DFT results

According to HSE, BeAlVO4 [Pnma] has a computed band gap of 2.69 eV. According to r²SCAN, NaSi2P3 [C2/c] has a formation energy of -0.37 eV per atom.